First-principles data

Compound	System	Theory	Remark	Result
InP	vacant In site, charge 0, spin 1/2, about Cs symmetry, nucleus: In with 3 P at 2.59 to 2.70 Å and 1 In at 3.09 Å, 3.65 Å from the atom with the most spin, mean of 2 alike	DD-PBE0 on HSE06 geometries	a lower, rearranged state exists; the state is in doubt	spin density integrated over the atom's Voronoi cell 0.063 electrons
Si(NH2)3–N(CH3)2 + H2O (aqueous Si–N cleavage, SiCN cluster model)	microsolvated by 3 additional waters, in pure water, associative channel	ωB97M-V/C-PCM//B3LYP-D4	this method missed its lab check	relative Gibbs energy of the pre-reactive complex (25 °C, separated reactants as zero) 21.6 kJ mol⁻¹; Gibbs free energy change at 25 °C from the separated reactants to transition state 1 (Si-O bond-forming step) 65.8 kJ mol⁻¹; G_rel of the intermediate (adduct, 25 °C, separated reactants as reference) 2.4 kJ mol⁻¹; G(TS2) − G(separated reactants) for the Si–N bond-breaking step at 25 °C -0.2 kJ mol⁻¹; G_rel of the product complex (25 °C, reference: infinitely separated reactants) -30.9 kJ mol⁻¹